Computed values

DFT-PBE run on PtWTa2Ge4 (space group Pm, no. 6) finished: D_calc = 12.98 g/cc, mean NN distance = 2.590 Å, a-axis length = 4.812 Å, lattice parameter b = 4.473 Å, cell parameter along the c axis = 6.178 Å, ∠(a, c) of the conventional cell = 97.30 degrees
DFT-PBE run on Nb4C4N (space group Cm) finished: D_calc = 6.652 g/cc, mean NN distance = 2.146 Å, a-axis length = 9.946 Å, lattice parameter b = 4.372 Å, cell parameter along the c axis = 7.027 Å, ∠(a, c) of the conventional cell = 134.9 degrees
DFT-PBEsol run on WTaHf3C5 (space group Imm2, no. 44) finished: D_calc = 13.87 g/cc, mean NN distance = 2.242 Å, a-axis length = 3.196 Å, lattice parameter b = 4.506 Å, cell parameter along the c axis = 15.97 Å, avg. distance from Ta to its 6 NNs = 2.249 Å
DFT-PBEsol run on Ti4PbCaBa2O12 (space group I4mm, no. 107) finished: D_calc = 6.123 g/cc, mean NN distance = 2.059 Å, a-axis length = 5.543 Å, cell parameter along the c axis = 15.98 Å, avg. distance from Pb to its 12 NNs = 2.769 Å, avg. distance from Ca to its 12 NNs = 2.754 Å
DFT-PBEsol run on LuAlO3 (LuAP) (space group R3c, no. 161) finished: D_calc = 8.344 g/cc, mean NN distance = 1.930 Å, a-axis length = 5.188 Å, cell parameter along the c axis = 12.80 Å [lab value: LuAlO3 (perovskite, Pnma): density 8.34 g/cm³ (single crystal)]
DFT-PBE run on BiCo2Zr2Sb (space group P-4m2, no. 115) finished: D_calc = 8.969 g/cc, mean NN distance = 2.659 Å, avg. distance from Bi to its 4 NNs = 2.691 Å, avg. distance from Sb to its 4 NNs = 2.643 Å
DFT-PBEsol run on Hf3Ge4Si2 (space group C222, no. 21) finished: D_calc = 9.677 g/cc, mean NN distance = 2.700 Å, a-axis length = 5.022 Å, lattice parameter b = 8.683 Å, cell parameter along the c axis = 6.943 Å, avg. distance from Hf to its 10 NNs = 2.834 Å
DFT-PBE run on PdNi3Pt4Fe4 (space group P1, no. 1) finished: D_calc = 13.24 g/cc, mean NN distance = 2.577 Å, a-axis length = 5.299 Å, lattice parameter b = 5.301 Å, cell parameter along the c axis = 6.962 Å, avg. distance from Ni to its 12 NNs = 2.665 Å
DFT-PBE run on TiHf2SrBa2O9 (space group Cmmm, no. 65) finished: D_calc = 7.151 g/cc, mean NN distance = 2.191 Å, a-axis length = 5.833 Å, lattice parameter b = 17.48 Å, cell parameter along the c axis = 4.150 Å, avg. distance from Ti to its 6 NNs = 2.012 Å
DFT-PBE run on chalcopyrite SnMgP2 finished: D_calc = 3.332 g/cc, mean NN distance = 2.547 Å, a-axis length = 5.935 Å, cell parameter along the c axis = 11.60 Å, avg. distance from Sn to its 4 NNs = 2.543 Å
DFT-PBEsol run on Si7C (space group P-43m, no. 215) finished: D_calc = 2.523 g/cc, mean NN distance = 2.120 Å, a-axis length = 5.159 Å, avg. distance from C to its 4 NNs = 1.999 Å, avg. distance from Si to its 4 NNs = 2.276 Å
DFT-PBE run on SnHf2GeSi4O16 (space group P-4m2, no. 115) finished: D_calc = 5.914 g/cc, mean NN distance = 1.716 Å, a-axis length = 6.526 Å, cell parameter along the c axis = 6.043 Å, avg. distance from Sn to its 8 NNs = 2.197 Å, avg. distance from Ge to its 8 NNs = 2.157 Å